Calculated properties

- Fe-Co compound FeCo$_{4}$ [Immm], (001)-oriented surface, slab thickness = 12.6 Å: GGA-PBE net magnetic moment 1.87 μB/atom
- ZnNiIn4O8 [#216]: GGA-PBEsol net magnetic moment 0.14 μB/atom
- manganese phosphide (MnP), film, in (100) orientation,, ~8 Å thick, outermost P replaced by Te: DFT-LDA net magnetic moment 0.84 μB/atom
- Co$_{3}$Cl$_{5}$Br [Cm]: GGA-PBEsol net magnetic moment 1.00 μB/atom